Computed values

hydroxylated (-111) surface of monoclinic HfO2 (2.3 terminal OH/nm², 2.3 bridging OH/nm², 2.3 H2O/nm²), C atom (in C2H6Al; bonded to 3 H and Al; C-Al 1.96 Å) of the adsorbed product of the step O-H* + AlMe3 → O-AlMe2* + CH4, areal coverage of 0.76 per square nanometer
functional: r²SCAN on r²SCAN+rVV10 geometries
remark: the product may have lower forms
Bader charge of C (ground state): -0.74 e
Bader charge of C (with the core hole, counting its charge): -1.35 e
adsorbate's gain of Bader electrons with the core hole (which overstates the charge transfer): 0.09